DFT results

r2SCAN run on CsLiMnTe2 (I-4m2), +1.6% biaxial strain in the (001) plane, other dimensions held (remark: not the ground state) finished: lowest optical phonon at the zone centre (negative if imaginary) = 45.02 cm⁻¹
PBEsol run on V6C3N2 (C2/m) finished: density of states within about 0.4 eV of the Fermi level = 0.589 states/eV per atom, shear modulus (Hill average) = 174.0 GPa, Young's modulus (Hill average) = 428.9 GPa, Poisson's ratio (Hill average) = 0.233, longitudinal speed of sound in a polycrystal = 9.134 km/s, transverse speed of sound in a polycrystal = 5.391 km/s
revPBE0 run on ordered Sc0.75Ga0.25N (Pmmm, no. 47) finished: calculated smallest direct gap = 2.368 eV
PBEsol run on Se3Y2 (C2/c, no. 15) finished: volume = 27.8 Å³/atom